Computed values

(001) orthorhombic LaAuS2 surface (Pmma, no. 51), film thickness 17.3 Å
functional: DFT-HSE06
calculated band gap: 1.18 eV

monoclinic InAlTe2S (Cm, no. 8)
functional: rVV10
calculated band gap: 0.21 eV